First-principles data

trisilylamine adsorbed on bare cubic TaN(100), distorted, coverage 0.65 per nm², intact by rev-vdW-DF2 (remark: the thin slab distorts; the surface is metastable, as it has a lower form; at best metastable, as a reacted form is lower in r2SCAN+rVV10; a bond of the surface opens) -> minimum N-Ta distance between adsorbate N and surface Ta 2.31 Å